First-principles data

crystal, symmetry, theory, result
Tl3PuBr2Cl6, C2/m, r2SCAN+rVV10, "unsigned on-site spin magnetic moment (Pu, w/ SOC) 3.97 Bohr magnetons; net μ_spin (SOC) 4.24 μB per formula unit"
monoclinic Pd6PtAu, "C2/m, monoclinic", r2SCAN meta-GGA, "unsigned on-site spin magnetic moment (Pd, w/ SOC) 0.21 Bohr magnetons; unsigned on-site spin magnetic moment (Pt, w/ SOC) 0.32 Bohr magnetons; net μ_spin (SOC) 1.52 μB per formula unit"